First-principles data

formula	symmetry	case	method	remark	surface formation energy [J/m²]
Ba2NbO4	I4/mmm	(001) surface, 13.2 Å film	r2SCAN	-	0.48
Au1 In1 Te2(001)	I4̄2m, No. 121	6.9 Å thick layer	r2SCAN	-	0.09
YNi4Sn6	I-42m	(001) surface, 9.3 Å film	r2SCAN+SOC	doubtful: it includes the strain energy of another functional's geometry	0.59
ordered LiBa₀.₅Ca₀.₅P(112̄0)	P3̄m1, No. 164	11.0 Å thick layer	r2SCAN	-	0.77
Ba2 Cu6 P3(101̄0)	P6̄2m, No. 189	20.0 Å thick layer	HSE06	doubtful: it includes the strain energy of another functional's geometry	0.59
La3RhNi2Sn3	P-62m	(10-10) surface, 12.8 Å film	BEEF-vdW	doubtful: it includes the strain energy of another functional's geometry	1.11
Ag1 F8 La2(010)	C2/m, No. 12	16.9 Å thick layer	HSE06	doubtful: it includes the strain energy of another functional's geometry	0.36
TiB	Cmcm	(100) surface, 9.8 Å film	PBEsol	-	3.46
Ge1 Pt8(001)	I4/mmm, No. 139	7.9 Å thick layer	r2SCAN+SOC	doubtful: it includes the strain energy of another functional's geometry	1.78
As1 Sc2 Se1(112̄0)	R3̄m, No. 166	3.8 Å thick layer	HSE06	doubtful: it includes the strain energy of another functional's geometry	1.04
Hf1 Mg3 Ni4(110)	P4/mmm, No. 123	10.9 Å thick layer	HSE06	doubtful: it includes the strain energy of another functional's geometry	1.36
Sb5 Se8(001)	F4̄3m, No. 216	5.8 Å thick layer	r2SCAN+D4+SOC	doubtful: it includes the strain energy of another functional's geometry	0.17